compound & symmetry & functional & remark & result & experiment \\
\hline
MgNaSb & P4/nmm & HSE06 & - & electronic permittivity 7.88; refractive index 2.81; birefringence 0.293; reflectance below the gap 0.225; electronic polarisability 13.5 Å³ per formula unit & - \\
NbAlSr$_{4}$O$_{8}$ & P2$_{1}$/c & r²SCAN & - & electronic permittivity 3.64; ionic permittivity 25.0; refractive index 1.91; birefringence 0.027; reflectance below the gap 0.097; electronic polarisability 22.8 Å³ per formula unit & - \\
AgLaSrSeS$_{2}$ & Cmcm & r²SCAN and r²SCAN+rVV10 & - & electronic permittivity 5.81; ionic permittivity 8.98; refractive index 2.41; birefringence 0.165; reflectance below the gap 0.171; electronic polarisability 22.9 Å³ per formula unit & - \\
Mn3B7O13Br & F-43c & r²SCAN+U and HSE06 & has imaginary modes & electronic permittivity 3.20; refractive index 1.79; birefringence 0.000; reflectance below the gap 0.080; electronic polarisability 23.3 Å³ per formula unit; highest polar longitudinal frequency 1241 cm-1 & - \\
Al2HfO5 & Cmcm & HSE06 & - & electronic permittivity 3.22; refractive index 1.79; birefringence 0.067; reflectance below the gap 0.081; electronic polarisability 8.97 Å³ per formula unit & - \\
beta-SeO$_{2}$ & Pmc2$_{1}$ & r²SCAN and r²SCAN+rVV10 & - & electronic permittivity 3.98; ionic permittivity 6.07; refractive index 2.00; birefringence 0.316; reflectance below the gap 0.111; electronic polarisability 4.97 Å³ per formula unit & SeO2 (P42/mbc): refractive index = 1.76 (at 589 nm), size of the birefringence = 0.03 (at 589 nm) \\
NaK$_{3}$Si$_{4}$ & P2$_{1}$/c & HSE06 & - & electronic permittivity 5.50; refractive index 2.35; birefringence 0.086; reflectance below the gap 0.162; electronic polarisability 35.2 Å³ per formula unit & - \\
BiBaNa & P$\bar{6}$2m & HSE06 & - & electronic permittivity 9.62; refractive index 3.10; birefringence 0.034; reflectance below the gap 0.263; electronic polarisability 19.4 Å³ per formula unit & - \\